Relaxed structures from a DFT study of N on O's site next to interstitial H in Cu2O (Pn-3m)

They can include metastable forms, forms that only their symmetry keeps from distorting, and reference structures, such as a clean host or a free molecule. Many lattices were held, and may come from another functional. Learned potentials proposed many of the starting structures, and made any amorphous part.

A supercell with the defect (48 Cu, 1 H, 1 N and 23 O atoms), relaxed in r2SCAN:
73
Lattice="8.494 -4.247 -4.247 -8.494 -4.247 -4.247 4.247 4.247 -8.494" pbc="T T T"
Cu 2.4 -4.158 -15.196
O 3.202 -1.096 -13.787
O -1.035 -1.216 -13.719
N 2.946 -5.148 -13.642
H 1.946 -4.926 -13.426
Cu -0.117 -4.176 -12.669
Cu 4.137 -4.159 -12.65
Cu 2.099 -2.087 -12.69
Cu 6.384 -2.107 -12.728
Cu 0.006 -0.073 -12.711
Cu 4.255 -0.024 -12.727
O 5.329 -3.164 -11.652
O 5.303 1.039 -11.655
O 1.047 1.051 -11.683
O 1.009 -3.15 -11.644
Cu 2.099 -4.197 -10.58
Cu 6.385 -4.241 -10.595
Cu -0.059 -2.092 -10.585
Cu 4.257 -2.102 -10.592
Cu 8.437 -2.148 -10.637
Cu -2.124 0.044 -10.619
Cu 2.118 0.008 -10.603
Cu 6.376 -0.013 -10.603
Cu 4.24 2.105 -10.598
Cu 8.536 2.083 -10.63
O -1.035 -5.226 -9.707
O 3.203 -5.294 -9.588
O 7.456 -1.051 -9.541
O -1.122 -1.032 -9.524
O 3.194 -1.035 -9.528
Cu 0.007 -4.217 -8.566
Cu 2.148 -6.345 -8.518
Cu 4.255 -4.235 -8.516
Cu 2.118 -2.109 -8.485
Cu 6.375 -2.112 -8.503
Cu -0.031 0.015 -8.478
Cu 2.091 2.164 -8.491
Cu -6.096 -2.451 -8.404
Cu -2.125 -2.126 -8.449
Cu 4.16 0.075 -8.417
Cu 6.275 2.11 -8.391
O 1.086 -7.41 -7.47
O 5.302 -3.163 -7.451
O -3.163 -3.225 -7.41
O 1.049 -3.191 -7.442
O 1.046 1.067 -7.428
O 5.097 1.2 -7.293
Cu 0.02 -6.359 -6.398
Cu 4.246 -6.366 -6.376
Cu 2.119 -4.248 -6.38
Cu 6.374 -4.234 -6.408
Cu -4.227 -2.152 -6.358
Cu 0.001 -2.131 -6.363
Cu 4.238 -2.104 -6.388
Cu 8.537 -2.136 -6.409
Cu 6.275 0.103 -6.382
Cu -2.1 -4.272 -6.345
Cu 2.09 0.003 -6.331
Cu 3.879 2.207 -6.289
O 3.193 -5.295 -5.31
O -1.05 -1.067 -5.29
O 3.17 -1.084 -5.295
Cu 6.388 -2.02 -4.386
Cu 4.277 -4.2 -4.301
Cu 2.126 -2.163 -4.233
Cu -2.126 -2.136 -4.245
Cu 0.033 -0.056 -4.196
Cu 4.265 -0.041 -4.232
O 5.36 -3.093 -3.311
O 1.115 0.937 -3.091
Cu 2.144 -0.14 -2.019
O -1.075 -1.048 -1.084
Cu 0.019 0.016 -0.04

A supercell with the defect (48 Cu, 1 H, 1 N and 23 O atoms), relaxed in HSE06:
73
Lattice="8.494 -4.247 -4.247 -8.494 -4.247 -4.247 4.247 4.247 -8.494" pbc="T T T"
O 3.196 -1.07 -13.809
O -1.035 -1.218 -13.733
N 2.995 -5.121 -13.615
H 2.06 -4.796 -13.292
Cu -0.057 -4.17 -12.663
Cu 4.239 -4.158 -12.651
Cu 2.121 -2.084 -12.709
Cu 6.397 -2.092 -12.735
Cu -0.002 -0.078 -12.719
Cu 4.251 -0.017 -12.736
Cu -2.213 -2.131 -12.641
O 1.042 1.027 -11.68
O 5.305 1.033 -11.656
O 1.057 -3.139 -11.63
O 5.373 -3.13 -11.623
Cu 10.782 0.071 -10.879
Cu 2.121 -4.218 -10.576
Cu -2.213 -4.148 -10.624
Cu -0.032 -2.089 -10.581
Cu 4.282 -2.082 -10.574
Cu 8.484 -2.106 -10.6
Cu -2.153 0.02 -10.612
Cu 2.122 -0.001 -10.597
Cu 6.386 0.002 -10.589
Cu 4.231 2.095 -10.606
Cu 8.531 2.079 -10.648
O -1.034 -5.241 -9.711
O 3.196 -5.318 -9.56
O -1.114 -1.038 -9.529
O 3.207 -1.026 -9.517
O 7.47 -1.023 -9.516
Cu -0.001 -4.227 -8.57
Cu 2.129 -6.378 -8.508
Cu 4.252 -4.243 -8.508
Cu -2.153 -2.121 -8.471
Cu 2.122 -2.105 -8.492
Cu 6.386 -2.095 -8.491
Cu -0.034 0.015 -8.477
Cu 2.083 2.141 -8.499
Cu 4.18 0.082 -8.411
O 1.051 -7.437 -7.466
O 1.041 -3.187 -7.464
O 5.305 -3.162 -7.459
O -3.196 -3.222 -7.433
O 1.033 1.073 -7.421
O 5.114 1.207 -7.286
Cu 0.006 -6.358 -6.402
Cu -2.118 -4.264 -6.375
Cu 2.109 -4.245 -6.404
Cu 6.364 -4.242 -6.411
Cu -4.24 -2.157 -6.355
Cu 8.532 -2.155 -6.415
Cu -0.01 -2.144 -6.377
Cu 4.231 -2.112 -6.398
Cu 2.083 -0.005 -6.352
Cu -2.097 0.004 -6.336
Cu 3.928 2.231 -6.264
O 3.183 -5.297 -5.345
O -1.064 -1.099 -5.293
O 3.155 -1.09 -5.313
Cu 6.397 -2.039 -4.39
Cu 4.259 -4.21 -4.325
Cu -2.138 -2.159 -4.242
Cu 2.117 -2.165 -4.241
Cu 0.014 -0.079 -4.208
Cu 4.236 -0.042 -4.249
Cu 2.289 1.864 -4.175
O 5.343 -3.106 -3.335
O 1.098 0.912 -3.106
Cu -4.257 -2.133 -2.142
Cu 2.15 -0.144 -2.038
O -1.092 -1.068 -1.09
Cu -0.011 -0.005 -0.041

A supercell with the defect (48 Cu, 1 H, 1 N and 23 O atoms), relaxed in PBEsol:
73
Lattice="8.494 -4.247 -4.247 -8.494 -4.247 -4.247 4.247 4.247 -8.494" pbc="T T T"
Cu 2.4 -4.171 -15.2
O 3.201 -1.092 -13.789
N 2.953 -5.162 -13.653
O -1.034 -1.192 -13.724
H 1.934 -4.938 -13.434
Cu -0.117 -4.171 -12.663
Cu 4.131 -4.167 -12.661
Cu 2.101 -2.084 -12.69
Cu 6.378 -2.11 -12.731
Cu 0.012 -0.062 -12.707
Cu 4.255 -0.024 -12.729
Cu -2.207 -2.129 -12.642
O 5.318 -3.166 -11.66
O 5.303 1.042 -11.661
O 1.056 1.054 -11.676
O 1.015 -3.15 -11.643
Cu -2.207 -4.151 -10.62
Cu 2.101 -4.198 -10.577
Cu 6.378 -4.238 -10.604
Cu -0.055 -2.093 -10.585
Cu 4.254 -2.102 -10.595
Cu 8.422 -2.143 -10.636
Cu -2.114 0.046 -10.622
Cu 2.126 0.007 -10.6
Cu 6.373 -0.006 -10.601
Cu 4.241 2.107 -10.603
Cu 8.532 2.095 -10.63
O -1.034 -5.234 -9.683
O 3.201 -5.297 -9.585
O -1.117 -1.032 -9.524
O 3.203 -1.032 -9.524
O 7.449 -1.043 -9.535
Cu 0.012 -4.216 -8.555
Cu 2.145 -6.346 -8.513
Cu 4.255 -4.237 -8.517
Cu 2.126 -2.107 -8.486
Cu 6.373 -2.109 -8.498
Cu -0.033 0.018 -8.475
Cu 2.091 2.163 -8.484
Cu -6.097 -2.459 -8.416
Cu -2.114 -2.13 -8.447
Cu 4.172 0.078 -8.414
O 1.083 -7.415 -7.469
O 5.302 -3.168 -7.451
O -3.165 -3.223 -7.414
O 1.056 -3.183 -7.44
O 1.037 1.073 -7.421
O 5.119 1.196 -7.295
Cu 0.016 -6.364 -6.397
Cu 4.247 -6.368 -6.371
Cu 2.121 -4.245 -6.377
Cu 6.373 -4.239 -6.408
Cu -4.231 -2.152 -6.362
Cu 0 -2.126 -6.367
Cu 4.24 -2.109 -6.386
Cu 8.532 -2.14 -6.397
Cu -2.103 -4.268 -6.344
Cu 2.091 0.01 -6.331
Cu 3.884 2.195 -6.298
O 3.19 -5.299 -5.311
O -1.058 -1.065 -5.299
O 3.17 -1.085 -5.3
Cu 6.386 -2.03 -4.368
Cu 4.273 -4.205 -4.301
Cu 2.126 -2.163 -4.239
Cu -2.126 -2.132 -4.244
Cu 0.025 -0.057 -4.204
Cu 4.265 -0.047 -4.233
O 5.35 -3.103 -3.299
O 1.103 0.944 -3.101
Cu 2.139 -0.124 -2.027
O -1.076 -1.054 -1.084
Cu 0.019 0.012 -0.046

A supercell with the defect (48 Cu, 1 H, 1 N and 23 O atoms), relaxed in RPBE:
73
Lattice="8.494 -4.247 -4.247 -8.494 -4.247 -4.247 4.247 4.247 -8.494" pbc="T T T"
Cu 2.492 -4.13 -15.245
Cu 0.05 -2.172 -14.84
O -1.037 -1.211 -13.698
O 3.272 -1.17 -13.737
N 2.802 -5.156 -13.649
H 1.785 -4.99 -13.489
Cu 6.369 -2.136 -12.751
Cu 4.019 -4.183 -12.677
Cu 0.01 -0.054 -12.702
Cu 4.29 -0.051 -12.69
Cu -0.143 -4.129 -12.622
Cu -2.242 -2.116 -12.617
Cu 2.089 -2.088 -12.65
O 5.294 -3.23 -11.722
O 1.063 1.051 -11.659
O 0.949 -3.079 -11.576
O 5.315 1.014 -11.593
Cu 0.05 -6.35 -10.666
Cu 8.459 -2.197 -10.689
Cu -2.184 0.078 -10.655
Cu 2.086 -4.155 -10.583
Cu -2.243 -4.126 -10.608
Cu 4.286 -2.13 -10.622
Cu 2.142 0.001 -10.581
Cu 6.426 -0.037 -10.572
Cu 4.236 2.102 -10.574
Cu -0.139 -2.033 -10.526
O -1.037 -5.208 -9.704
O 3.269 -5.245 -9.666
O 7.567 -1.062 -9.549
O -1.269 -1.005 -9.493
O 3.26 -1.039 -9.532
Cu 2.21 -6.282 -8.585
Cu 0.011 -4.211 -8.548
Cu 4.287 -4.199 -8.545
Cu 2.141 -2.088 -8.494
Cu 6.424 -2.083 -8.527
Cu -0.077 -0.01 -8.502
Cu 2.079 2.163 -8.522
Cu -6.011 -2.502 -8.379
Cu -2.185 -2.167 -8.412
Cu 4.196 0.09 -8.403
O 1.121 -7.359 -7.579
O 5.31 -3.103 -7.477
O 1.063 1.011 -7.486
O -3.13 -3.337 -7.358
O 1.064 -3.168 -7.444
O 5.069 1.245 -7.247
Cu 0.061 -6.36 -6.444
Cu 4.25 -6.343 -6.378
Cu 2.134 -4.233 -6.383
Cu 6.365 -4.198 -6.438
Cu -4.189 -2.2 -6.359
Cu 4.233 -2.082 -6.391
Cu -2.126 -0.014 -6.381
Cu -2.038 -4.341 -6.281
Cu 0.003 -2.135 -6.345
Cu 2.077 -0.027 -6.333
Cu 3.814 2.226 -6.267
O 3.19 -5.289 -5.297
O -1.057 -1.055 -5.29
O 3.142 -1.108 -5.273
Cu 8.531 -4.198 -4.366
Cu 6.401 -2.026 -4.377
Cu 4.283 -4.207 -4.277
Cu 2.117 -2.193 -4.197
Cu -2.113 -2.138 -4.232
Cu 4.279 -0.12 -4.199
Cu 0.035 -0.035 -4.207
O 5.364 -3.089 -3.288
O 1.116 0.953 -3.089
Cu 2.156 -0.132 -2.025
O -1.1 -1.025 -1.108
